Computed values

compound, space group, method, linear specific heat coefficient [mJ/(mol K²)]
Pb2La4I3, P-3m1, PBEsol with the coupling to phonons, 7.77
BaPdGa6, P4/mmm, PBEsol with the coupling to phonons, 8.45
InSnTe2, No. 166, PBEsol with the coupling to phonons, 8.06
CGaNbSc, No. 187, PBEsol with the coupling to phonons, 4.14